Calculated properties

| Crystal | Case | Method | Remark | Quadrupole coupling C_Q of ¹⁷O [MHz] | Field-gradient asymmetry η |
|---|---|---|---|---|---|
| amorphous InGaZnO4 | O atom (bonded to 2 In, 1 Ga and 1 Zn; to 2 In and 1 Ga without the defect; 3.20 Å from the defect) at interstitial H (charge -1; as H on metal; nearest metals In at 1.8 Å, In at 1.9 Å, Ga at 3.1 Å, Ga at 3.2 Å and Zn at 3.4 Å) | r²SCAN | such values missed their lab check; a learned potential made the glass; usually not the lowest form at this charge; includes a lasting rearrangement of the glass | 4.95 | 0.77 |